First-principles data

rev-vdW-DF2 predicts that L1₂-ordered Pt3Ag has a density of states N(E) averaged over approximately EF ± 0.2 eV of 0.915 states/eV per atom.